First-principles data

compound, symmetry, method, B/G ratio, longitudinal wave velocity [km/s], transverse elastic wave velocity vt [km/s], average acoustic velocity [km/s], T_Debye [K], minimum lattice thermal conductivity [W/m-K]
LaP7, P21/c, DFT-r2SCAN, 1.46, 5.66, 3.39, 3.75, 407, 0.92